First-principles data

r2SCAN-D4/SMD//B3LYP-D4 predicts that HF₂⁻-mediated Si–N bond scission in the SiCN model cluster Si(OH)₃-NHSi(CH₃)₃ in water (1 M etchant, 3 more waters treated explicitly, associative channel) (remark: this method missed its lab check; ωB97M-V's Si-N barriers are far below those from measured etch rates) has an activation free energy at 25 °C (largest rise from the reactants or any earlier minimum) of 38.1 kJ/mol and a log10 k (Eyring, per bond, k in s⁻¹, 25 °C, 1 M etchant) of 6.1.
r2SCAN-D4/SMD//B3LYP-D4 gives aqueous Ge–Ge hydrolysis of the germanium model cluster GeH₂(OH)–GeH₃ (pure water, 3 explicit water molecules added, direct reaction, no adduct formed) (remark: this method missed its lab check; ωB97M-V's barriers for Ge and SiGe are far above those from measured etch rates) an activation free energy at 25 °C (largest rise from the reactants or any earlier minimum) of 137.9 kJ/mol and a log10 of the pseudo-first-order Eyring rate constant per bond in s⁻¹ at 25 °C in pure water of -11.4.